First-principles data

Q: What does r2SCAN give for monoclinic Na2NiF4 (P21/c)?
A: The calculated Eg^dir is 3.37 eV.

Q: What does r2SCAN give for CuMnCl4 (C2/c)?
A: The calculated Eg^dir is 0.55 eV.

Task: estimate the r2SCAN result for monoclinic LiGaSnF6 (Cm).
Answer: calculated Eg^dir 5.07 eV

Q: What does HSE06 give for orthorhombic Cs2AgTaS4 (F222)?
A: The calculated Eg^dir is 3.51 eV.

Q: What does r2SCANh give for tetragonal LiThNSe (P4/nmm)?
A: The calculated Eg^dir is 3.29 eV, the calculated electronic band gap Eg with SOC included is 3.12 eV, the crystallographic density Dx is 7.30 g cm⁻³ and the energy above the convex hull of competing phases is -4 meV atom⁻¹.

Task: estimate the HSE06 result for trigonal RhSeI (P3m1).
Answer: calculated Eg^dir 1.59 eV and calculated electronic band gap Eg with SOC included 0.63 eV

Task: estimate the HSE06 result for orthorhombic Cs3TaSe4 (Pnma).
Answer: calculated Eg^dir 3.33 eV, calculated electronic band gap Eg with SOC included 3.29 eV, crystallographic density Dx 4.51 g cm⁻³ and energy above the convex hull of competing phases -185 meV atom⁻¹

Q: What does r2SCAN give for NaGaH3 (P21/c)?
A: The calculated Eg^dir is 4.16 eV.